1. Bi2 Po2 S1, free-standing 2D crystal, two monolayers stacked with a 180° twist, polonium above polonium: HSE06+D3 theoretical smallest direct gap 1.123 eV, interlayer binding energy of the bilayer 0.186 J/m^2